First-principles data

With RPA@r2SCAN, we obtain for LiHSe (space group Cc) (remark: doubtful: it includes the strain energy of another functional's geometry) a formation energy per atom of -0.74 eV atom⁻¹.